GeSiN2O (space group P2_1), (100)-plane biaxial strain: +1.5%, cell clamped out of plane; r²SCAN; E_strained − E_unstrained 4.914 meV per atom; mean in-plane stress σ∥ (positive = tensile) 4.126 GPa
zinc(II) sulfide (space group P3m1), uniaxially strained by +2.4% along [1-100], zero transverse strain; PET-OMat-S (machine-learned potential); E_strained − E_unstrained 4.333 meV per atom; axial stress under uniaxial loading (tensile positive) 2.795 GPa
NiAgAl3 (space group P3m1), +3.6% (0001) biaxial strain; EAM (force field); E_strained − E_unstrained 4.484 meV per atom; mean in-plane stress σ∥ (positive = tensile) 1.300 GPa
SiGe (space group R-3m), +3% uniaxial strain parallel to [11-20]; PBE; E_strained − E_unstrained 7.976 meV per atom; axial stress under uniaxial loading (tensile positive) 3.807 GPa
TiMo (space group Cmmm), +3.6% shear deformation between [100] and [010]; EAM (force field) (remark: doubtful: it relaxed to a cell whose proportions differ from the given one's by over 8%); E_strained − E_unstrained 6.247 meV per atom; shear stress component 3.374 GPa
GeSi4 (space group R3m), -1% (10-10) biaxial strain; PET-OMAD-S (machine-learned potential); E_strained − E_unstrained 2.132 meV per atom; mean in-plane stress σ∥ (positive = tensile) -1.702 GPa
cubic barium titanium oxide (space group Pm-3m), -2% (001) biaxial strain; LDA; E_strained − E_unstrained 12.83 meV per atom; mean in-plane stress σ∥ (positive = tensile) -8.575 GPa
Co2PdPtNi2 (space group P3m1), +0.8% uniaxial strain along [0001]; SevenNet-0 (machine-learned potential); E_strained − E_unstrained 0.753 meV per atom; axial stress under uniaxial loading (tensile positive) 2.401 GPa